| Crystal | Symmetry | Method | Volumetric mass density [g/cm^3] |
|---|---|---|---|
| YAgThTe₄ | P31m | r2SCAN+D4 | 6.31 |